Calculated properties

| Crystal | Space group | Case | Method | Remark | net spin moment [μB/atom] | observed |
|---|---|---|---|---|---|---|
| Sc2CrAuC | Cmmm | spins up-up-down | WC | doubtful | 0.11 | - |
| Al2CuCo2IrMn2 | I222, no. 23 | - | PBEsol | - | 1.01 | - |
| manganese(II) molybdate | C2/c, no. 15 | - | HISS | not the ground state | 0.83 | - |
| UCo6Ge6 | P6/mmm | - | PBEsol+SOC | doubtful | 0.00 | - |
| MnMgRb2F6 | P4/mmm, no. 123 | under biaxial strain of +1.5% in the (001) plane, other dimensions fixed | LDA+U | not the ground state | 0.50 | - |
| PdCo3 | P-6m2, no. 187 | ferromagnetic configuration | WC | - | 1.34 | - |
| lanthanum iron oxide | P4mm, no. 99 | - | r2SCAN0 | - | 0.00 | LaFeO3 (orthorhombic perovskite, Pnma): saturation moment per atom 0.0088 μB (single crystal, in a saturating field, weak ferromagnetic moment of canted antiferromagnet) |
| AlIn2TiO6 | R3, no. 146 | under biaxial strain of +2% in the (0001) plane, other dimensions fixed | r2SCAN | - | 0.09 | - |
| TiV2SnS8 | P2/m | - | BEEF-vdW | doubtful: it relaxed to a cell whose proportions differ from the given one's by over 8% | 0.15 | - |
| Fe3B | I-42m | -2.4% biaxial strain in the (100) plane | HSE06 | - | 2.03 | - |
| PuNTe | P4/nmm, no. 129 | (001) biaxial strain, ε = +1% | PBEsol | - | 1.16 | - |
| InNi3 | P6_3/mmc, no. 194 | - | PBEsol | - | 0.12 | - |
| Pd2MnMg | R-3m, no. 166 | - | AM05 | - | 0.00 | - |
| MnPd2In | Fm-3m | +1% biaxial strain in the (001) plane | HSE06 | - | 1.17 | - |
| ReU3O12 | Im-3m, no. 229 | - | r2SCAN | - | 0.06 | - |
| FeNb3Y2Ge4 | C222, no. 21 | - | r2SCAN | - | 0.28 | - |
| Al6Pt3Ni2Co | Pm, no. 6 | lattice parameters set to CoNi2Cu3Al6 values | HSE06 | - | 0.16 | - |
| MnAgCuAl | F-43m | -2% biaxial strain in the (001) plane | LDA | - | 0.88 | - |
| Fe6Pt3PdNi2 | P4/mmm | - | HSE12s | - | 1.94 | - |
| Cu4U2P5 | I4/mmm, no. 139 | - | PBEsol+D3(BJ) | - | 0.21 | - |
| PtNi3Pd8 | P1, no. 1 | - | HSE06 | - | 0.53 | - |
| V2ZrTe4 | Cm, no. 8 | - | LDA | - | 0.00 | - |
| Ni3CoY2Si4 | P-4m2, no. 115 | under biaxial strain of +1.5% in the (100) plane, other dimensions fixed | PBEsol | - | 0.06 | - |
| Co8RhPt | P4/m, no. 83 | - | r2SCAN | - | 1.65 | - |